First-principles data

Crystal, Case, Theory, Remark, Impurity segregation energy with respect to the substitutional position in bulk Mo (negative = attractive) [eV]
Ag at the bcc Mo Σ3(110) twist grain boundary, "solute on the Mo site 1.2 Å away from the interface plane, boundary area of 0.84 nm² per solute atom", DFT (r2SCAN), this method missed its lab check, -0.33